Calculated properties

According to PET-MAD-S 1.6 (machine-learned potential), monoclinic vanadium phosphide VP4 (space group C2/c, monoclinic) (biaxial ε∥ = +1%, (100) plane) has a V/N of 15.9 Å³/atom. According to DFT-PBEsol, cubic intermetallic BeZrIrAl (space group F-43m, cubic) has a hole conductivity effective mass (directional harmonic mean) of 0.494 m₀, a Hill-averaged shear modulus GH of 57.29 GPa, a VRH Young's modulus of 155.1 GPa, an elastic tensor component C11 of 215.4 GPa and an elastic tensor component C12 of 156.9 GPa. According to MEAM (force field), MnFe3Co2Ni2 (space group Amm2) (at 15 GPa) has a V/N of 10.7 Å³/atom. At the LAK level, tetragonal SeO3 (space group P-421c, tetragonal) (under an applied pressure of 2 GPa) shows an average electron effective mass of 0.56 m₀.